Computed values

GGA-PBE gives a neutral Be vacancy in BeCdSi₂P₄ (space group I4̄, #82) (pure-element reservoirs, 32-atom supercell) a defect formation energy of 2.91 eV. PET-MAD-S 1.6 (machine-learned potential) gives a neutral Pd vacancy in BaPd₂As₂ (space group P2/m, #10) (pure-element reservoirs, 30-atom supercell) a defect formation energy of 0.85 eV. DFT-LDA gives a neutral Na vacancy (11-fold site) in Na₆S₅O (space group P31m, #157) (pure-element reservoirs, 36-atom supercell) (remark: doubtful: it includes the strain energy of another functional's geometry) a defect formation energy of 2.30 eV. r²SCAN predicts that a neutral As-on-Ga antisite defect (site 5 of 5) in Ga₅AlPAs₅ (space group Pm, #6) (pure-element reservoirs, 24-atom supercell) (remark: doubtful: it includes the strain energy of another functional's geometry) has a defect formation energy of 2.28 eV.